Formula	Space group	Theory	Result
Ca3Ag3SbP2	P-62m	DFT-r2SCAN	first-neighbor distance r(Ag–P) 2.68 angstrom; first-neighbor distance r(Ag–Sb) 2.88 angstrom; first-neighbor distance r(Ca–P) 3.03 angstrom
C30H14F10	P-1	r2SCAN+rVV10	first-neighbor distance r(C–H) 1.08 angstrom; first-neighbor distance r(C–F) 1.32 angstrom; C–C nearest-neighbor distance 1.35 angstrom
HfNiAu	Cmcm	DFT-r2SCAN	first-neighbor distance r(Hf–Ni) 2.73 angstrom; first-neighbor distance r(Ni–Au) 2.75 angstrom
Pt2VSe6	P21/m	r2SCAN+rVV10	first-neighbor distance r(V–Se) 2.47 angstrom; first-neighbor distance r(Pt–Se) 2.49 angstrom